| formula | space group | theory | remark | result |
|---|---|---|---|---|
| Si2As2O | Cmc21 | SevenNet-0+D3(BJ) (machine-learned potential) | doubtful: it relaxed to a cell whose proportions differ from the given one's by over 8% | volume 20.2 Å³/atom |
| tetragonal GeZrSi2O8 | No. 82 | PBE | - | electron effective mass 0.42 m_e |